Computed values

formula & case & functional & remark & sum of the two in-plane components of the infrared intensity per cell [km/mol] \\
\hline
α-cristobalite SiO$_{2}$(101) slab bearing 4.9 single silanols (≡Si-OH) per square nanometer of surface & band of the bend of OH bonded to Si (mixed with the Si-O stretch of OH bonded to Si; motion of the slab's own bonds; the lower in wavenumber of 2 such; one mode per cell) at the reacting site after the step O-SiMe3* + Sn(NMe2)4 → O-Sn(NMe2)3* + SiMe3(NMe2) (earlier: SiMe3(NMe2) binds at O-H and loses NMe2 as HNMe2), 1.6 nm² cell & PBEsol & not checked against measurements; the product may have lower forms; rough, from few k-points & 140 \\